Calculated properties

WMoS3Se (P3m1), at 1 GPa
functional: rev-vdW-DF2
computed smallest valence-to-conduction band gap at the same k-point: 1.604 eV

tetragonal ordered Mo0.5W0.5O3 (P4mm, No. 99), +2.25% biaxial strain in the (001) plane
functional: r²SCAN
computed smallest valence-to-conduction band gap at the same k-point: 0.428 eV